We ran DFT-PBEsol on Pb4SeTe3 (Cmmm) and found that its arithmetic mean of the Voigt and Reuss shear moduli is 27.96 GPa, its VRH-averaged elastic modulus E is 70.00 GPa, its Hill-averaged Poisson ratio is 0.252, its longitudinal wave speed c_L in a polycrystal is 3.176 km s⁻¹, its aggregate shear-wave velocity V_S is 1.829 km s⁻¹ and its θ_D^el is 190.4 K.